Simulation summary

Formula	Case	Theory	Remark	Adsorption-induced vacuum level shift ΔE_vac (relative to the surface without adsorbate) [eV]
bare Cu2O(111)	reacted GaMe3 (split into C2H6Ga (on O) and CH3O (with O from the slab, with no bond to the surface)), coverage 0.81 per nm²	r²SCAN on r²SCAN+rVV10 geometries	another termination may be more stable; the surface is metastable, as it has a lower form; includes a rearrangement of the slab; other products may be lower	-0.38
clean InP(110) surface	adsorbed product of the step H2S → SH* + H* (H2S dissociates at a bond to H), 0.68 nm⁻² coverage	r²SCAN on r²SCAN+rVV10 geometries	the product may have lower forms	0.26
clean In0.5Ga0.5As(110) surface	intact adsorbed O2, 0.69 nm⁻² coverage	r²SCAN on r²SCAN+rVV10 geometries	the alloy is an ordered stand-in; a bond of the surface opens	0.05
pristine β-Ga2O3(010)	intact adsorbed acetic acid, 0.73 nm⁻² coverage	r²SCAN on r²SCAN+rVV10 geometries	the surface is metastable, as it has a lower form; at best metastable, as a reacted form is lower; a bond of the surface opens	-0.10
hydroxylated (111)-oriented MgO slab with 13.1 bridged OH groups per nm²	reacted CF2 (split into CHFO (with OH from the slab, with no bond to the surface) and F (on Mg)), 1.09 nm⁻² coverage	r²SCAN on r²SCAN+rVV10 geometries	other products may be lower	1.44
GaN(10-10), with one NH2 on each top Ga and one H on each top N	adsorbed product of the step N-H* + Hf(NMe2)4 → N-Hf(NMe2)3* + HNMe2, coverage 1.01 per nm²	r²SCAN on r²SCAN+rVV10 geometries	the product may have lower forms	0.54
hydroxylated anatase TiO2 (001) facet with 4.7 singly coordinated OH groups per nm²	intact adsorbed EtOH, 0.78 nm⁻² coverage	r²SCAN on r²SCAN+rVV10 geometries	the real surface's full reconstruction is left out	-0.64
amorphous Si2N2O slab with 1.7 NH2/nm², 3.4 OH/nm² and 3.4 NH/nm² on its surface	reacted CF2 (inserted into a surface Si-N bond), 0.85 nm⁻² coverage	r²SCAN on r²SCAN+rVV10 geometries	one small patch, and a learned potential made the glass; the surface is metastable, as it has a lower form; other products may be lower	0.22
clean m-ZrO2(-111)	intact adsorbed SiH2(NEt2)2, 0.75 nm⁻² coverage	r²SCAN on r²SCAN+rVV10 geometries	-	-0.54
zinc-blende ZnS(110) with 1 H2S per top Zn (⅓ dissociated into SH and H)	reacted atomic O (turned into OH (with H from the slab, on S)), 0.82 nm⁻² coverage	r²SCAN on r²SCAN+rVV10 geometries	the surface is metastable, as it has a lower form; other products may be lower	-0.09
amorphous HfO2 with 6.7 F per nm²	reacted HCOOH (split into CHO2 (on Hf) and H (on O)), coverage 0.84 per nm²	r²SCAN on r²SCAN+rVV10 geometries	one small patch, and a learned potential made the glass; the surface is metastable, as it has a lower form; other products may be lower	-0.17
bare bixbyite Y2O3(111)	reacted hexafluoroacetylacetone (enol) (split into C5HF6O2 (on Y) and H (on O)), coverage 0.52 per nm²	r²SCAN on r²SCAN+rVV10 geometries	other products may be lower	-0.24
hydroxylated wurtzite ZnO(0001) (5.6 bridging OH/nm²)	adsorbed product of the step O-ZnEt* + N2O → O-Zn(OEt)* + N2 (earlier: ZnEt2 binds at O-H and loses Et as C2H6), 0.92 nm⁻² coverage	r²SCAN on r²SCAN+rVV10 geometries	the slab has an unscreened polarization field; the product may have lower forms	1.20
bare (111) surface of cubic bixbyite In2O3	intact adsorbed acetylacetone (enol), 0.56 nm⁻² coverage	r²SCAN on r²SCAN+rVV10 geometries	at best metastable, as a reacted form is lower	-0.20
non-crystalline SiO2 carrying 4.1 Si-CH3 terminations per nm² of surface	reacted Hf(OiPr)4 (split into C9H21HfO3 (on O) and C3H7O (on Si)), 0.34 nm⁻² coverage	r²SCAN on r²SCAN+rVV10 geometries	one small patch, and a learned potential made the glass; other products may be lower	-0.29